Computed values

## MgIn$_{2}$ (C2/m), neutral Mg on the In site (Mg$_{In}$), 27-atom simulation cell
GGA-PBEsol results
average outward relaxation of the first-neighbor shell around the defect: -0.016 angstrom
largest displacement magnitude among host-lattice atoms: 0.165 angstrom

## Ga$_{3}$AsSb$_{2}$ (Cm), neutral Ga monovacancy (V$_{Ga}$) (next to 1 As and 3 Sb), 30-atom simulation cell
GGA-PBE results
average outward relaxation of the first-neighbor shell around the defect: -0.324 angstrom
largest displacement magnitude among host-lattice atoms: 0.398 angstrom